With r2SCAN on r2SCAN+rVV10 geometries, we obtain for an N atom (bonded to C and W) of intact adsorbed W(NtBu)2(NMe2)2 on bare NiSi(010), in the setting Pnma, whose b is the shortest axis (coverage 0.44 per nm²) (remark: the thin slab distorts; the surface is metastable, as it has a lower form; partly dissociated, with a bond stretched by over 18%) a ground-state Bader charge of N of -1.12 e, a Bader charge on core-ionised N, counting the hole's positive charge of -1.11 e and an increase in the adsorbate's Bader electron population with the core hole (an overestimate of the charge transfer) of 0.92.